Simulation summary

Si(100) (2×1) surface with two H per dimer, one on each dimer atom, reaction Si-H* + GaMe3 → Si-GaMe2* + CH4 (ligand exchange on a hydrogen-ended surface), 1.18 nm² cell / transition-state theory on ωB97M-V//r2SCAN+rVV10 with a CCSD(T) cluster correction (remark: not checked against measurements) / common logarithm of the rate constant in s⁻¹ for the adsorbed reactant to cross the barrier at 300 °C 1.0 / common logarithm of the rate constant in s⁻¹ for the adsorbed reactant to cross the barrier at 400 °C 2.7
gaseous Sn(tBu)(NMe2)⁻, doublet, anion of: (tert-butyl)(dimethylamido)tin / ωB97X-D3(BJ) / zero-point energy 5.445 eV
monoclinic HfZrO4 (Pc, No. 7), Hf vacancy paired with an O vacancy, polar orthorhombic phase, Hf and Zr in alternate (001) planes, charge -2, on the O site with 2 Hf at 2.04 to 2.13 Å and 1 Zr at 2.17 Å / r2SCAN (remark: such values missed their lab check, which had only other elements) / initial-state shift in Zr 3d core-electron binding energy (ΔCEBE) from its perfect-crystal value, for a single atom 3.0 Å from the defect center -0.12 eV / initial-state shift in Zr 3d core-electron binding energy (ΔCEBE) from its perfect-crystal value, for a single atom 3.4 Å from the defect center -0.46 eV / initial-state shift in Zr 3d core-electron binding energy (ΔCEBE) from its perfect-crystal value, for a single atom 3.5 Å from the defect center -0.60 eV / initial-state shift in Zr 3d core-electron binding energy (ΔCEBE) from its perfect-crystal value, for a single atom 4.0 Å from the defect center -0.63 eV
monoclinic InAl7N8 (Cm, No. 8), Mn incorporated on the Al sublattice, an ordered alloy, on the 4b site with 4 N neighbours at a mean 1.90 Å / DD-RSH-CAM (remark: less sure for a partly filled d or f shell; this method missed its lab check) / (+/0) thermodynamic transition level above the valence band edge 1.00 eV / (+/0) thermodynamic transition level below the conduction band edge 4.22 eV / (0/-) thermodynamic transition level above the valence band edge 2.22 eV / (0/-) thermodynamic transition level below the conduction band edge 3.01 eV